Calculated properties

crystal & space group & system & experimental value & theory & remark & result \\
\hline
Ca$_2$Ni$_7$ & R-3m, No. 166 & - & - & DFT-r2SCAN & - & modulus of rigidity 59 GPa; elastic modulus (E) 153 GPa \\
BiMoO4 & Pnna & - & - & r2SCAN+rVV10 & - & average volume per atom 13.3 Å3/atom \\
Sc4Mg & C2/m & - & - & r2SCAN+rVV10 & the magnetic order is undecided & maximum on-site magnetic moment 0.56 μ_B; saturation magnetization 0.00 T; absolute DOS spin polarization at E$_F$ 0.00 %; energy advantage of parallel spin alignment over the best alternative arrangement -2 meV per magnetic atom \\
FeB-type ThSi & - & (210)-oriented surface & - & DFT-r2SCAN & - & work function φ 3.31 eV \\
Li$_2$CdSiSe$_4$ & I-42m, No. 121 & - & - & r2SCAN+rVV10 & - & density 4.15 g/cm³; formation energy with respect to competing phases 8 meV atom⁻¹; cohesive energy per atom 3.47 eV/atom \\
SrAl$_2$SiO$_3$N$_2$ & P2$_1$2$_1$2$_1$, No. 19 & - & density = 3.701 g/cm³ (orthorhombic, calculated from lattice parameters) & DFT-r2SCAN & - & density 3.59 g/cm³; formation energy with respect to competing phases 112 meV atom⁻¹; cohesive energy per atom 5.97 eV/atom \\
chalcopyrite ZnGeAs2 & I-42d & (211) surface & - & r2SCAN+rVV10 & - & surface energy 0.91 J m⁻² \\
BSe & C2/m, No. 12 & (20-1)-oriented surface & - & r2SCAN+rVV10 & - & valence band maximum below the vacuum level 5.55 eV \\
BaAl2O4 & Pnma & - & - & the study of doping limits (r2SCAN, against HSE06's band edges) & - & n-type doping limit (E$_{CBM}$ − E$_F$) 1.90 eV \\
Hf$_7$ZrO$_{16}$ & P-1, No. 2 & selenium on the zirconium site (SeZr) & - & the study of a defect in HSE06 (with r2SCAN's lattice and size correction) & - & donor level below the CBM (HSE06) 4.68 eV; E$_A$ − E$_{VBM}$ of the defect (HSE06) 3.78 eV; deepest defect transition level measured from the nearer of the VBM and CBM (HSE06) 1.84 eV \\
4Hb-TaS2 & P63/mmc & - & - & DFT-r2SCAN & - & B$_0$ 39 GPa \\
Pb$_7$Ti$_{12}$SnO$_{32}$ & Cm, No. 8 & - & - & HSE06+D3 & - & net spin moment 0.00 Bohr magnetons per atom \\
Sr$_{23}$CaHf$_4$O$_{32}$ & Cmmm, No. 65 & - & - & DFT-r2SCAN & - & enthalpy of formation -3.18 eV/atom \\
Hf$_5$TiN$_6$ & C2/m, No. 12 & slab: large & - & DFT-r2SCAN & - & hydrogen adsorption energy calculated with the r²SCAN functional -0.70 eV; nitrogen adsorption energy calculated with the r²SCAN functional -0.07 eV; difference in adsorption energies (H minus N) at the r²SCAN level -0.622 eV \\
CdGaON & Pca21 & - & - & DFT-HSE06 & - & net spin moment 0.00 Bohr magnetons per atom \\
La2IrCu3 & R-3m & (21-31) surface & - & DFT-r2SCAN & - & surface energy 0.94 J m⁻² \\
CsSrI$_3$ & Cmcm, No. 63 & - & - & DFT-r2SCAN & - & modulus of rigidity 6 GPa; elastic modulus (E) 16 GPa \\
LaAl$_2$Si$_2$ & P-3m1, No. 164 & - & - & DFT-r2SCAN & - & density 3.80 g/cm³; formation energy with respect to competing phases -6 meV atom⁻¹; cohesive energy per atom 4.55 eV/atom; electronic DOS g(E$_F$) 0.36 per eV per atom \\
YGa$_3$S$_6$ & R-3, No. 148 & - & - & DFT-HSE06 & - & calculated E$_g$ (direct) 2.63 eV; calculated band gap including spin-orbit coupling 2.23 eV \\
α-LaC$_2$ & - & - & - & DFT-r2SCAN & - & surface energy γ of the lowest-energy face in its most stable termination 0.64 J m⁻²; Φ (lowest-energy face, lowest-energy termination) 2.21 eV \\
RbAgHfTe$_3$ & P2$_1$/m, No. 11 & - & - & DFT-r2SCAN & - & net spin moment 0.00 Bohr magnetons per atom \\
AuCu3-type YIn$_3$ & Pm-3m, No. 221 & - & - & r2SCAN+rVV10 & - & density 7.45 g/cm³; formation energy with respect to competing phases -102 meV atom⁻¹; cohesive energy per atom 3.62 eV/atom; electronic DOS g(E$_F$) 0.48 per eV per atom \\
Sb$_2$Te$_2$S & R-3m, No. 166 & orbitals: S Sb Te & - & r2SCAN+D4 & - & calculated band gap of the free-standing monolayer 0.95 eV \\
Ti$_6$In$_2$O & C2/m, No. 12 & (100)-oriented surface & - & DFT-r2SCAN & - & surface energy 1.68 J m⁻² \\
La$_2$Pd$_2$In & P4/mbm, No. 127 & (201)-oriented surface & - & DFT-r2SCAN & - & adsorption energy of intact H$_2$S (r²SCAN) -0.63 eV \\
MgBC & P-6m2, No. 187 & spin polarization neglected & - & DFT-r2SCAN & - & average volume per atom 8.7 Å3/atom \\
Hg$_{16}$Zn$_8$OSe$_{24}$ & P1, No. 1 & spin polarization neglected & - & r2SCAN+rVV10 & - & calculated VBM–CBM gap 0.13 eV \\
Rh$_3$SnB & I4/mcm, No. 140 & (110)-oriented surface & - & DFT-r2SCAN & - & surface energy 1.69 J m⁻² \\
MnCo$_5$Ga$_2$ & I4/mmm, No. 139 & (100)-oriented surface & - & DFT-r2SCAN & - & surface energy 1.89 J m⁻² \\
Sc$_{32}$GaSb$_{31}$ & Im-3m, No. 229 & spin polarization neglected & - & DFT-r2SCAN & - & average volume per atom 23.7 Å3/atom \\
Pt$_5$In & Cmmm, No. 65 & interstitial nitrogen (N$_\text{i}$) & - & DFT-r2SCAN & - & binding energy of an extra nitrogen atom to the host lattice -2.01 eV; relaxation volume Ω$_{rel}$ of an interstitial nitrogen atom 11.7 Å³; total magnetic moment of the cell with one extra N atom relative to the pristine cell 0.00 μ_B \\
HgCr$_2$O$_4$ & Fd-3m, No. 227 & - & - & DFT-r2SCAN & - & enthalpy of formation -1.85 eV/atom \\